{"formula": "MoSi", "sg": "P4/nmm", "xc": "r2SCAN", "magnetic moment [μB/atom]": 0.00}
{"formula": "Al2BiSe5", "sg": "C2/c", "xc": "r2SCAN+rVV10", "magnetic moment [μB/atom]": 0.00}
{"formula": "MgAg4CaO4", "sg": "P6_3/mmc", "xc": "r2SCAN", "magnetic moment [μB/atom]": 0.00}
{"formula": "NiSr3O5", "sg": "P-1", "xc": "r2SCAN+U", "remark": "the magnetic order is undecided", "magnetic moment [μB/atom]": 0.06}